We ran r2SCAN+rVV10 with HSE06 band edges on a bilayer with MoS₂ on top of phosphorene (remark: this method failed a lab check: barrier for holes) and found that its valence-band edge of phosphorene above that of MoS₂ is 0.821 eV.

When a bilayer with ZrSSe on top of PdS₂ is calculated with r2SCAN+rVV10 with HSE06 band edges (remark: this method failed a lab check: barrier for holes), the valence-band edge of PdS₂ above that of ZrSSe is 0.0631 eV.

When a bilayer with SnSe₂ on top of InSe is calculated with r2SCAN+rVV10 with HSE06 band edges (remark: this method failed a lab check: barrier for holes), the valence-band edge of InSe above that of SnSe₂ is 0.0160 eV.

When a bilayer with ZrSe₂ on top of MoSeS is calculated with r2SCAN+rVV10 with HSE06 band edges (remark: this method failed a lab check: barrier for holes), the valence-band edge of MoSeS above that of ZrSe₂ is -0.316 eV.

We ran r2SCAN+rVV10 with HSE06 band edges on a bilayer with MoO₃ on top of HfSeS (remark: unreliable, as it has next to no gap; this method failed a lab check: barrier for holes) and found that its valence-band edge of HfSeS above that of MoO₃ is 2.48 eV.

When a bilayer with ZrSe₂ on top of MoTeS is calculated with r2SCAN+rVV10 with HSE06 band edges (remark: this method failed a lab check: barrier for holes), the valence-band edge of MoTeS above that of ZrSe₂ is -0.246 eV.

We ran r2SCAN+rVV10 with HSE06 band edges on a bilayer with MoTe₂ on top of WSe₂ (remark: this method failed a lab check: barrier for holes) and found that its valence-band edge of WSe₂ above that of MoTe₂ is -0.125 eV.